GaAl2P2Sb [Cm] was studied in MACE-MPA-0 (machine-learned potential), where its bulk modulus equals 75 GPa.